Simulation summary

Compound & Symmetry & System & Theory & Result & experimental value \\
\hline
GdZn2 & Imma & - & r2SCAN meta-GGA & ρ_calc 7.92 g cm⁻³; ΔE vs. competing phases -42 meV/atom; atomisation energy per atom 2.72 eV atom⁻¹; total density of states (TDOS) at E_F 0.71 per eV per atom & - \\
YOsSi & Pnma & - & Eliashberg theory (on r2SCAN's linear response, with PBEsol's spin-orbit correction) & intrinsic coherence length ξ_0 (r²SCAN, SOC-corrected where applicable) 26 nm; λ_ep⟨(ħω)²⟩ in r²SCAN, including any correction for spin–orbit coupling 348 meV²; α²F-weighted log-average phonon energy from r2SCAN, including any correction for SOC 16.0 meV & - \\
PtVO4 & I41md & - & r2SCAN meta-GGA & calculated band gap 0.72 eV & - \\
La6FeTl2 & C2/m & - & r2SCAN+rVV10 & magnetic moment 0.00 Bohr magnetons per atom & - \\
Cu2In2SiS6 & C2 & - & r2SCAN meta-GGA & magnetic moment 0.00 Bohr magnetons per atom & - \\
Mg3MnTe4 & P-4m2 & - & PBEsol, on the structure from r2SCAN & electronic dielectric constant calculated with PBEsol 6.34 & - \\
TaGe2 & P6222 & - & r2SCAN+rVV10 & ρ_calc 11.36 g cm⁻³; ΔE vs. competing phases -2 meV/atom; atomisation energy per atom 5.73 eV atom⁻¹; total density of states (TDOS) at E_F 0.39 per eV per atom & density = 11.28 g/cm³ (CrSi2 type, pycnometric) \\
rubidium polyphosphate & P2_1/c & - & r2SCAN meta-GGA & LTC in the direction of easiest heat flow at room temperature from the phonon Boltzmann equation at the r2SCAN level 4.03 W m-1 K-1 & - \\
tetragonal lanthanum orthovanadate (310) & - & - & r2SCAN meta-GGA & surface energy γ 0.66 J m-2 & - \\
Ca3SnTe4 & Pm-3m & - & r2SCAN+rVV10 & E_form -1.51 eV atom⁻¹ & - \\
MgZn2O3 & Imm2 & - & r2SCAN meta-GGA & bulk elastic modulus 141 GPa & - \\
LuWO4 & P2/c & - & r2SCANh & largest atom-resolved magnetic moment 0.37 μB; μ_0M_s 0.00 T; energy gain of the FM state over the most stable alternative spin configuration -6 meV per magnetic atom & - \\
La2Te & R-3m & - & r2SCAN meta-GGA & E_form -1.07 eV atom⁻¹ & - \\
silicon dicarbodiimide & Pn-3m & - & DD-r2SCANH & energy by which the lowest direct gap exceeds the band gap with the DD-r2SCANH functional 0.00 eV & - \\
BaTe3O7 & P2_1/c & - & DD-RSH-CAM with spin-orbit coupling & calculated bandgap difference (lowest direct − fundamental, DD-RSH-CAM) 0.04 eV & - \\
Gd3CdAlS7 & P63 & - & r2SCAN meta-GGA & cell volume per atom 21.7 Å³/atom & - \\
HfSi2O6 & C2/c & - & r2SCAN meta-GGA & cell volume per atom 13.1 Å³/atom & - \\
Rh2FeAl & Fm-3m & - & r2SCAN meta-GGA & largest atom-resolved magnetic moment 3.44 μB; μ_0M_s 0.99 T; Fermi-level spin polarization magnitude 77 %; energy gain of the FM state over the most stable alternative spin configuration 117 meV per magnetic atom & - \\
CdGa4P4S & R3m & - & HSE06 hybrid DFT & calculated E_g^dir 2.31 eV; calculated E_g (with SOC) 2.27 eV; ρ_calc 4.27 g cm⁻³; ΔE vs. competing phases 22 meV/atom & - \\
Y4Co3Cu & Pmm2 & - & r2SCAN meta-GGA & E_form -0.09 eV atom⁻¹ & - \\
NdZnSbO & P4/nmm & - & r2SCAN, on the structure from HSEsol & ε_∞ (r2SCAN) 10.32 & - \\
TiV3Ga2C2 (10-11) & P3m1 & - & r2SCAN meta-GGA & surface energy γ 2.28 J m-2 & - \\
α-B2O3 & P3121 & - & HSE06 with spin-orbit coupling where it matters, averaged at 300 K, over all directions & avg. m_h* at the HSE06 level 9.84 m_e & - \\
Ti2V4O9 & P-3c1 & - & r2SCAN+U with independent particles and r2SCAN+U's gap & polarization anisotropy of the absorption onset 0.13 eV; high-frequency dielectric constant ε_∞ in the independent-particle approximation 9.67; linear absorption coefficient at a wavelength of 589 nm 35.20 per μm; photovoltaic efficiency limit for an absorber thickness of 50 nm 23.8 % & - \\
CaAl2(PO4)2F2 & C2 & - & r2SCAN+U & κ_L along a at room temperature (BTE, r2SCAN+U) 5.86 W m-1 K-1; lattice contribution to the thermal conductivity along b at room temperature (Peierls–Boltzmann equation, r2SCAN with a Hubbard U correction) 5.48 W m-1 K-1; c-axis lattice thermal conductivity at room temperature from the Boltzmann transport equation with r2SCAN+U 5.92 W m-1 K-1; r2SCAN+U Boltzmann-transport lattice thermal conductivity κ_l along the highest-κ direction at room temperature 6.68 W m-1 K-1; mean free path at which the normalized cumulative κ_ph reaches 0.5 at room temperature in r²SCAN+U BTE calculations 17.5 nm; average κ_L at room temperature without isotope scattering (r2SCAN+U, phonon BTE) 5.92 W m-1 K-1 & - \\
Sr3GeBr2 & C2/m & - & HSE06 hybrid DFT & magnetic moment 0.00 Bohr magnetons per atom & - \\
ScHf2N3 & P-3m1 & - & r2SCAN with the coupling to phonons & r2SCAN Sommerfeld coefficient 5.52 mJ/(mol K²) & - \\
Ni4Zn3Ge (114) & I4/mmm & treated as non-magnetic & r2SCAN meta-GGA & surface energy γ 1.38 J m-2 & - \\
Hf3SnO8 & P1 & - & PBEsol, Reuss's bound at 300 K & B_R (300 K, PBEsol) 202.5 GPa & - \\
Na4Au3Al & R3m & - & r2SCAN meta-GGA & magnetic moment 0.00 Bohr magnetons per atom & - \\
ordered MgTe0.5S0.5 & R3m & - & r2SCAN+rVV10 & lattice thermal conductivity κ_a at room temperature from r2SCAN BTE calculations 12.80 W m-1 K-1; phonon thermal conductivity along b at room temperature from r²SCAN Boltzmann transport calculations 12.80 W m-1 K-1; c-axis lattice thermal conductivity at room temperature from the Boltzmann transport equation with r2SCAN 8.47 W m-1 K-1; cutoff MFP giving half of the total lattice thermal conductivity at room temperature by the BTE with the r2SCAN meta-GGA 53.1 nm; isotopically pure average lattice thermal conductivity at room temperature (r2SCAN, BTE) 11.98 W m-1 K-1; four-phonon scattering fraction for heat-carrying modes at room temperature from the Boltzmann transport equation with r2SCAN 14.6 % & - \\
BaSb2O(BO3)2 & Pnma & - & r2SCAN meta-GGA & cell volume per atom 15.6 Å³/atom & - \\